{"compound": "Zr4V3P5O28", "space_group": "P-1", "method": "a learned potential, harmonic, on a structure that the potential relaxed and DFT didn't", "lowest optical phonon at Γ (negative if imaginary) by a learned potential [cm⁻¹]": 37, "highest phonon at Γ without the LO shift by a learned potential [cm⁻¹]": 1247, "top of the phonon spectrum by a learned potential [cm⁻¹]": 1247}